Calculated properties

With r2SCAN+rVV10//rev-vdW-DF2, we obtain for the loss of one O atom from adsorbed CO2 to the Ru(0001) surface, leaving CO* and O*, at an oxygen precoverage of 11.8 atoms per nm² (in-plane cell area 1.02 nm²) (remark: the same calculation in rev-vdW-DF2 missed its lab check on clean surfaces' barriers; it binds differently on the clean surface) a transition-state destabilization relative to the clean surface, both energies referenced to the gas (positive = less stable) of 1.35 eV.

Calculations on the reaction Rh(acac)(CO)2* + O* → Rh(CH3C(O)CHC(CH2)O)(CO)2* + OH* on Rh(111) precovered with 5.1 O per nm² (1.57 nm² cell, acac: acetylacetonate) with RPBE//rev-vdW-DF2 (remark: the clean surface's cell may differ in width) yield a transition-state destabilization relative to the clean surface, both energies referenced to the gas (positive = less stable) of 1.63 eV.

With r2SCAN+rVV10//rev-vdW-DF2, we obtain for the reaction MoCp(CO)2(NO)* → Mo(CO)2(NO)* + (Cp)* on Mo(110) precovered with 1.7 (Cp) per nm² (in-plane cell area 1.75 nm²) (remark: the same calculation in rev-vdW-DF2 missed its lab check on clean surfaces' barriers; the barrier may be too high, as the path starts above the reactants' lowest state; the clean surface's value is doubtful) a transition-state destabilization relative to the clean surface, both energies referenced to the gas (positive = less stable) of -0.05 eV.

Calculations on the surface reaction CH3C(O)O_ads → CH2C(O)O_ads + H_ads on Ir(111) with 9.7 × 10¹⁴ cm⁻² of preadsorbed O (in-plane cell area 1.03 nm²) with r2SCAN+rVV10//rev-vdW-DF2 (remark: the same calculation in rev-vdW-DF2 missed its lab check on clean surfaces' barriers; the barrier may be too high, as the path starts above the reactants' lowest state; the layer rearranges into a higher form than its reference, and a lower one may exist; the search may have missed a lower arrangement of the layer) yield a transition-state destabilization relative to the clean surface, both energies referenced to the gas (positive = less stable) of 1.54 eV.

With r2SCAN+rVV10//rev-vdW-DF2, we obtain for the reaction Cu(dmap)2* → Cu(CH3N(CH3)CH2CH(CH2)O)(dmap)* + H* on Al-terminated θ-CuAl2(001) precovered with 1.1 dmap per nm² (1.83 nm² cell, dmap: 1-dimethylamino-2-propoxide) (remark: the same calculation in rev-vdW-DF2 missed its lab check on clean surfaces' barriers; the surface itself rearranges; it binds differently on the clean surface) a transition-state destabilization relative to the clean surface, both energies referenced to the gas (positive = less stable) of 0.68 eV.

With optB88-vdW//rev-vdW-DF2, we obtain for the reaction Si2H6* → 2 SiH3* on Si-terminated tetragonal MoSi2(112) precovered with 12.1 O per nm² (in-plane cell area 1.24 nm²) (remark: the same calculation in rev-vdW-DF2 missed its lab check on clean surfaces' barriers; the layer has a lower arrangement that the search missed; the surface itself rearranges; the layer rearranges into a lower form than its reference; may include a further rebuilding of the surface; only an estimate, as no saddle converged; it binds differently on the clean surface) a transition-state destabilization relative to the clean surface, both energies referenced to the gas (positive = less stable) of 1.27 eV.